DFT results

According to CCSD(T)//ωB97X-D3(BJ), OH⁻ formation from gaseous BF(OH)2 by electron-induced ion-pair dissociation, leaving BF(OH)⁺ (remark: not checked against measurements) has a thermochemical onset at 0 K of 12.20 eV.
At the PBE0-D3(BJ)//ωB97X-D3(BJ) level, the gas-phase dissociative electron attachment e⁻ + SiF2(OtBu) → SiF2 + OtBu⁻ (remark: not checked against measurements) shows a thermochemical onset at 0 K of 1.30 eV.
At the PBE0-D3(BJ)//ωB97X-D3(BJ) level, the gas-phase dissociative electron attachment e⁻ + HCOOMe → CH3OCO + H⁻ (parent molecule: methyl formate) (remark: not checked against measurements) shows a thermochemical onset at 0 K of 3.50 eV.
At the r2SCAN-D4//ωB97X-D3(BJ) level, gas-phase negative ion formation via e⁻ + SiH3Br → SiH3 + Br⁻ (remark: not checked against measurements) shows a thermochemical onset at 0 K of 0.51 eV.
According to ωB97M-V//ωB97X-D3(BJ), dissociative electron capture by gaseous YF3 to give YF2⁻ and atomic fluorine (remark: not checked against measurements) has a thermochemical onset at 0 K of 5.52 eV.
At the B2GP-PLYP-D3(BJ)//ωB97X-D3(BJ) level, the gas-phase dissociative ionization e⁻ + NHCl → NH⁺ + Cl + 2 e⁻ (remark: not checked against measurements; a ground state's spin is unsure) shows a thermochemical onset at 0 K of 16.04 eV.
At the PBE0-D3(BJ)//ωB97X-D3(BJ) level, the gas-phase dissociative ionization e⁻ + SiMe3(acac) → SiMe3⁺ + acac + 2 e⁻ (acac: acetylacetonato) (remark: not checked against measurements) shows a thermochemical onset at 0 K of 10.25 eV.
At the PBE0-D3(BJ)//ωB97X-D3(BJ) level, the gas-phase dissociative ionization e⁻ + InBr3(OMe2) → InBr3⁺ + Me2O + 2 e⁻ (remark: not checked against measurements) shows a thermochemical onset at 0 K of 10.91 eV.
According to ωB97M-V//ωB97X-D3(BJ), the gas-phase dissociative ionization e⁻ + ZrCpH → ZrH + Cp⁺ + 2 e⁻ (remark: not checked against measurements; a ground state's spin is unsure) has a thermochemical onset at 0 K of 13.05 eV.
At the CCSD(T)//ωB97X-D3(BJ) level, gas-phase negative ion formation via e⁻ + GaClBr2 → GaBr2 + Cl⁻ (remark: not checked against measurements) shows a thermochemical onset at 0 K of 0.56 eV.
At the r2SCAN-D4//ωB97X-D3(BJ) level, the gas-phase dissociative ionization e⁻ + SiMe2(OMe)2 → SiMe(OMe)2 + CH3⁺ + 2 e⁻ (remark: not checked against measurements) shows a thermochemical onset at 0 K of 13.90 eV.
At the CCSD(T)//ωB97X-D3(BJ) level, the gas-phase electron-impact dissociative ionization e + SiCl(OSiH3) → SiCl⁺ + SiH3O + 2e (remark: not checked against measurements) shows a thermochemical onset at 0 K of 12.84 eV.